Simulation summary

| Formula | System | Functional | Remark | Excess stress per face along the cell's 5.14 Å edge (positive if tensile) [N/m] | Excess stress per face perpendicular to the cell's 5.14 Å edge (positive if tensile) [N/m] |
|---|---|---|---|---|---|
| polar o-phase (Pca21) ZrO2 (101) film with 8 layers of metal ions and vacuum on both sides | polar c direction, ε_∥ = +1.5% (biaxial), both faces bare | r2SCAN+rVV10 | not checked against measurements; includes the effect of the field from its faces' net charge; it may have no barrier to the lower form; only metastable | -4.88 | 0.03 |